Y4Al4O11 (Pm) was studied in DFT (r2SCAN), where its high-frequency dielectric constant ε∞ equals 4.65, its ε0 − ε∞ equals 14.7, its index of refraction (n) equals 2.16, its birefringence Δn equals 0.132, its sub-gap reflectivity R equals 0.134 and its electronic polarizability equals 26.5 Å³ per formula unit.
Within hybrid DFT (HSE06), gamma-CuMoO4 (P-1) is found to have a high-frequency dielectric constant ε∞ of 4.41, an index of refraction (n) of 2.10, a birefringence Δn of 0.315, a sub-gap reflectivity R of 0.126 and an electronic polarizability of 9.71 Å³ per formula unit.
Within r2SCAN+U and HSE06, Na2CoSi4O10 (P-1) is found to have a high-frequency dielectric constant ε∞ of 2.44, an ε0 − ε∞ of 3.51, an index of refraction (n) of 1.56, a birefringence Δn of 0.033, a sub-gap reflectivity R of 0.048 and an electronic polarizability of 16.8 Å³ per formula unit.
Within DFT (r2SCAN), MgGaAlS4 (Imma) is found to have a high-frequency dielectric constant ε∞ of 5.97, an ε0 − ε∞ of 6.03, an index of refraction (n) of 2.44, a birefringence Δn of 0.044, a sub-gap reflectivity R of 0.176 and an electronic polarizability of 19.5 Å³ per formula unit.
In2Se5 (Cc) was studied in hybrid DFT (HSE06), where its high-frequency dielectric constant ε∞ equals 7.24, its index of refraction (n) equals 2.69, its birefringence Δn equals 0.120, its sub-gap reflectivity R equals 0.210 and its electronic polarizability equals 31.3 Å³ per formula unit.
AlAsSe3 (C2/m) was studied in r2SCAN and r2SCAN+rVV10, where its high-frequency dielectric constant ε∞ equals 6.41, its ε0 − ε∞ equals 2.32, its index of refraction (n) equals 2.53, its birefringence Δn equals 0.554, its sub-gap reflectivity R equals 0.188 and its electronic polarizability equals 20.3 Å³ per formula unit.
Within DFT (r2SCAN), BaNiC2 (Amm2) is found to have a high-frequency dielectric constant ε∞ of 11.4, an ε0 − ε∞ of 6.94, an index of refraction (n) of 3.38, a birefringence Δn of 0.834, a sub-gap reflectivity R of 0.295 and an electronic polarizability of 11.7 Å³ per formula unit.
Zn2TiON2 (Cmc2_1) was studied in DFT (r2SCAN), where its high-frequency dielectric constant ε∞ equals 5.87, its ε0 − ε∞ equals 6.68, its index of refraction (n) equals 2.42, its birefringence Δn equals 0.282, its sub-gap reflectivity R equals 0.173 and its electronic polarizability equals 10.7 Å³ per formula unit.
Within r2SCAN and r2SCAN+rVV10, Ba2SrCaSe4 (P2/m) is found to have a high-frequency dielectric constant ε∞ of 4.92, an ε0 − ε∞ of 6.72, an index of refraction (n) of 2.22, a birefringence Δn of 0.012, a sub-gap reflectivity R of 0.143 and an electronic polarizability of 34.6 Å³ per formula unit.
Within DFT (r2SCAN), LuY15O24 (C2) is found to have a high-frequency dielectric constant ε∞ of 3.76, an ε0 − ε∞ of 9.02, an index of refraction (n) of 1.94, a birefringence Δn of 0.002, a sub-gap reflectivity R of 0.102 and an electronic polarizability of 68.0 Å³ per formula unit.
Within hybrid DFT (HSE06), magnesium diselenite (Pbcn) is found to have a high-frequency dielectric constant ε∞ of 3.32, an index of refraction (n) of 1.82, a birefringence Δn of 0.027, a sub-gap reflectivity R of 0.085 and an electronic polarizability of 11.2 Å³ per formula unit.
Within DFT (r2SCAN), Ba2Pt3O8 (C2/m) is found to have a high-frequency dielectric constant ε∞ of 5.31, an ε0 − ε∞ of 4.66, an index of refraction (n) of 2.30, a birefringence Δn of 0.431, a sub-gap reflectivity R of 0.156 and an electronic polarizability of 28.1 Å³ per formula unit.
Within hybrid DFT (HSE06), Lu5Y11O24 (P1) is found to have a high-frequency dielectric constant ε∞ of 3.57, an index of refraction (n) of 1.89, a birefringence Δn of 0.002, a sub-gap reflectivity R of 0.095 and an electronic polarizability of 64.3 Å³ per formula unit.
Within r2SCAN and r2SCAN+rVV10, NH4In(C2O4)2·2H2O (P6222) is found to have a high-frequency dielectric constant ε∞ of 2.30, an index of refraction (n) of 1.52, a birefringence Δn of 0.041, a sub-gap reflectivity R of 0.042, an electronic polarizability of 19.0 Å³ per formula unit and an ωLO,max of 3640 cm⁻¹.
Within r2SCAN and r2SCAN+rVV10, příbramite (copper antimony diselenide) is found to have a high-frequency dielectric constant ε∞ of 15.5, an ε0 − ε∞ of 15.0, an index of refraction (n) of 3.94, a birefringence Δn of 0.479, a sub-gap reflectivity R of 0.354 and an electronic polarizability of 18.6 Å³ per formula unit.
Within hybrid DFT (HSE06), P2TeS6 (R3) is found to have a high-frequency dielectric constant ε∞ of 7.47, an index of refraction (n) of 2.73, a birefringence Δn of 0.720, a sub-gap reflectivity R of 0.216 and an electronic polarizability of 34.7 Å³ per formula unit.